Calculated properties

Formula; Case; Theory; Remark; Result
H-decorated V_O near the interface between Al2O3 and cation-terminated In0.5Ga0.5As(001); 0.1 Å into In0.5Ga0.5As from interface 1 (cation-terminated top (001) face of In0.5Ga0.5As, in contact with Al2O3); HSE; "one site in one model; the passivant doesn't stay bonded at the defect; not checked against measurements"; "binding energy (positive if bound) relative to a free H atom (charge +1 before and after) 3.03 eV; binding energy (positive if bound) relative to a free H atom (charge 0 before and after) 1.50 eV; binding energy (positive if bound) relative to a free H atom (charge -1 before and after) 3.35 eV; binding energy (positive if bound) relative to a free H atom (Fermi level at the VBM of In0.5Ga0.5As) 2.70 eV; binding energy (positive if bound) relative to a free H atom (Fermi level at mid-gap of In0.5Ga0.5As) 2.44 eV; binding energy (positive if bound) relative to a free H atom (Fermi level at the CBM of In0.5Ga0.5As) 2.18 eV"
C on O's site with added H near the interface of amorphous HfO2 on amorphous In3GaZn2O8; 2.5 Å into the amorphous In3GaZn2O8 from interface 1; HISS; "one site in one model; includes a wider rearrangement of the stack; its depth differs with its charge; not checked against measurements"; binding energy (positive if bound) relative to a free H atom (charge +2 before and after) 2.01 eV
missing O atom with H added, near the boundary of amorphous SiO2 on amorphous InGaZnO4; in the amorphous SiO2, 5.6 Å away from interface 2; HISS; "one site in one model; the passivant doesn't stay bonded at the defect; not checked against measurements"; "binding energy (positive if bound) relative to a free H atom (Fermi level at the VBM of amorphous InGaZnO4) 4.25 eV; binding energy (positive if bound) relative to a free H atom (Fermi level at mid-gap of amorphous InGaZnO4) 2.48 eV"
an O vacancy with added H near the interface of HfO2/SiO2 on Si(001) (model 2); 0.8 Å into the amorphous SiO2 from interface 1, the upper (001) face of Si against SiO2; HSE; "one site in one model; not checked against measurements"; "binding energy (positive if bound) relative to a free H atom (Fermi level at the VBM of Si) 1.70 eV; binding energy (positive if bound) relative to a free H atom (Fermi level at mid-gap of Si) 1.14 eV"
an N dangling bond (backed by two Si) with added H near the interface of Si3N4 on the polar faces of GaN; 4.6 Å into the amorphous Si3N4 from interface 2, the N face, (000-1), of GaN against Si3N4; HSE; "one site in one model; the defect moves or rebonds away from this site; a lower structure may be missing; a form with H as a separate proton is probably lower; not checked against measurements"; binding energy (positive if bound) relative to a free H atom (Fermi level at the VBM of GaN) 3.93 eV
C on Si's site with added H near the interface of pseudomorphic Si0.75Ge0.25 on Si(001); z = 3.4 Å into Si0.75Ge0.25, with z = 0 at interface 1; HSE; "one site in one model; not checked against measurements"; "binding energy (positive if bound) relative to a free H atom (charge 0 before and after) 1.70 eV; binding energy (positive if bound) relative to a free H atom (Fermi level at the VBM of Si0.75Ge0.25) 1.70 eV; binding energy (positive if bound) relative to a free H atom (Fermi level at mid-gap of Si0.75Ge0.25) 1.70 eV; binding energy (positive if bound) relative to a free H atom (Fermi level at the CBM of Si0.75Ge0.25) 1.84 eV"
a regular Si-Si bond with added H near the interface of SiO2 on Si0.75Ge0.25(001) strained to Si; 1.6 Å into the Si0.75Ge0.25 from interface 1; HISS; "one site in one model; its depth differs with its charge; not checked against measurements"; "binding energy (positive if bound) relative to a free H atom (charge 0 before and after) 0.89 eV; binding energy (positive if bound) relative to a free H atom (Fermi level at the CBM of Si0.75Ge0.25) 1.24 eV"
Ga vacancy decorated with H near the interface of a Si3N4 overlayer on the polar faces of Al0.25Ga0.75N; cation-polar (0001) Al0.25Ga0.75N/Si3N4 interface #1, site 3.2 Å into Al0.25Ga0.75N; r²SCAN; "one site in one model; not checked against measurements"; "binding energy (positive if bound) relative to a free H atom (charge 0 before and after) 4.76 eV; binding energy (positive if bound) relative to a free H atom (charge -1 before and after) 4.89 eV; binding energy (positive if bound) relative to a free H atom (charge -2 before and after) 4.92 eV; binding energy (positive if bound) relative to a free H atom (Fermi level at mid-gap of Al0.25Ga0.75N) 4.92 eV; binding energy (positive if bound) relative to a free H atom (Fermi level at the CBM of Al0.25Ga0.75N) 3.92 eV"
N substituting for O, with H added, near the a-Al2O3/a-InGaZnO4 interface; in the amorphous Al2O3, 2.7 Å away from interface 1; r²SCAN; "one site in one model; includes a wider rearrangement of the stack; the passivant doesn't stay bonded at the defect; not checked against measurements"; "binding energy (positive if bound) relative to a free H atom (charge +3 before and after) 3.68 eV; binding energy (positive if bound) relative to a free H atom (charge +2 before and after) 3.13 eV"
C on N's site with added H near the interface of Al2O3 on GaN(0001); 1.5 Å deep in GaN, interface 1, Ga-face (0001) GaN/Al2O3; HSE; "one site in one model; its depth differs with its charge; not checked against measurements"; "binding energy (positive if bound) relative to a free H atom (charge +1 before and after) 3.89 eV; binding energy (positive if bound) relative to a free H atom (charge 0 before and after) 3.87 eV; binding energy (positive if bound) relative to a free H atom (Fermi level at mid-gap of GaN) 3.03 eV; binding energy (positive if bound) relative to a free H atom (Fermi level at the CBM of GaN) 1.42 eV"
N substituting for O, with H added, near the a-Al2O3/a-InGa3Zn2O8 interface; in the amorphous InGa3Zn2O8, 2.5 Å away from interface 1; r²SCAN; "one site in one model; includes a wider rearrangement of the stack; the passivant doesn't stay bonded at the defect; not checked against measurements"; binding energy (positive if bound) relative to a free H atom (charge +1 before and after) 3.71 eV
B occupying a lattice site of Si with additional H near the interface between a film of HfO2 and its Si(001) substrate; 0.0 Å deep in a-HfO2 from interface 1 (top (001) surface of Si); r²SCAN; "one site in one model; includes a wider rearrangement of the stack; the passivant doesn't stay bonded at the defect; not checked against measurements"; binding energy (positive if bound) relative to a free H atom (Fermi level at the VBM of Si) 3.15 eV
an O dangling bond (backed by one Si) with added H near the interface of SiO2 on Si(001) under 1.5% biaxial tension; 5.4 Å into the amorphous SiO2 from interface 1; r²SCAN; "one site in one model; a lower structure may be missing; the same calculation in HSE06 missed its lab check"; "binding energy (positive if bound) relative to a free H atom (Fermi level at the VBM of Si) 4.86 eV; binding energy (positive if bound) relative to a free H atom (Fermi level at mid-gap of Si) 4.61 eV; binding energy (positive if bound) relative to a free H atom (Fermi level at the CBM of Si) 4.35 eV"
an O vacancy with added H near the interface of SiO2 on the polar faces of GaN; 5.8 Å into the amorphous SiO2 from interface 1, the Ga face, (0001), of GaN against SiO2; HISS; "one site in one model; the passivant doesn't stay bonded at the defect; the defect moves or rebonds away from this site; not checked against measurements"; "binding energy (positive if bound) relative to a free H atom (Fermi level at the VBM of GaN) 5.51 eV; binding energy (positive if bound) relative to a free H atom (Fermi level at mid-gap of GaN) 3.48 eV"
near-interface V_O–H defect in the m-HfO2(001)/a-SiO2 stack; m-HfO2 side of interface 2, defect-interface separation 0.5 Å; HSE; "one site in one model; includes a wider rearrangement of the stack; the passivant doesn't stay bonded at the defect; its depth differs with its charge; not checked against measurements"; "binding energy (positive if bound) relative to a free H atom (charge +2 before and after) 2.26 eV; binding energy (positive if bound) relative to a free H atom (Fermi level at the VBM of monoclinic HfO2) 5.37 eV"
P on C's site with added H near the interface of SiO2 on 4H-SiC(11-20); 2.1 Å into the 4H-SiC from interface 1; HSE; "one site in one model; its depth differs with its charge; not checked against measurements"; binding energy (positive if bound) relative to a free H atom (charge +1 before and after) 1.93 eV
Pt occupying a lattice site of Si with additional H near the interface between a film of Si3N4 and its Si(001) substrate; 3.9 Å from interface 1 on the Si side; HISS; "one site in one model; not checked against measurements"; binding energy (positive if bound) relative to a free H atom (Fermi level at the CBM of Si) 2.47 eV